| crystal | case | method | remark | energy measured from that of the AbC AcB stacking sequence [meV per unit cell] | vertical distance between the nearest atomic planes of adjacent layers [angstrom] |
|---|---|---|---|---|---|
| bilayer with HfS$_{2}$ below and HfSSe above, AbC BaC stacking, HfSSe layered Se-Hf-S from the bottom | stacking order: bottom → top, anions: uppercase, in-plane lattices: strained to match | rev-vdW-DF2 | not checked against measurements; sensitive to the choice of valence shells | 3.28 | 3.078 |